{"compound": "wurtzite GaN", "space_group": "P63mc", "system": "Ca on Ga's site next to Mg on Ga's site, charge -1, spin 1/2, about Cs symmetry, nucleus: Ga with 4 N at 1.94 to 1.95 Å, 3.35 Å from the atom with the most spin", "method": "r2SCAN on HSE06 geometries", "remark": "the isotropic part lacks core polarization; in a test radical the isotropic part was over 25% off the all-electron value", "isotropic ⁶⁹Ga hyperfine coupling a [MHz]": -11.7, "axial ⁶⁹Ga hyperfine coupling b (A∥ = a + 2b) [MHz]": 0.56}
{"compound": "monoclinic gallium oxide", "system": "Al(Ga)-Mg(Ga) complex, charge 0, spin 1/2, on the Ga site with 6 O at a mean 2.00 Å and the Ga site with 6 O at a mean 2.00 Å, about C1 symmetry, nucleus: Ga with 4 O at 1.81 to 1.93 Å, 1.93 Å from the atom with the most spin", "method": "DD-PBE0 on HSE06 geometries", "remark": "the isotropic part lacks core polarization", "isotropic ⁶⁹Ga hyperfine coupling a [MHz]": -72.5, "axial ⁶⁹Ga hyperfine coupling b (A∥ = a + 2b) [MHz]": 2.13}
{"compound": "zinc-blende GaAs", "space_group": "F-43m", "system": "interstitial Ti, charge +1, spin 3/2, about Td symmetry, nucleus: Ga with 4 As at 2.45 to 2.46 Å, 6.21 Å from the atom with the most spin, mean of 12 alike", "method": "DD-PBE0 on HSE06 geometries", "remark": "the isotropic part lacks core polarization", "isotropic ⁶⁹Ga hyperfine coupling a [MHz]": 3.31, "axial ⁶⁹Ga hyperfine coupling b (A∥ = a + 2b) [MHz]": 0.12}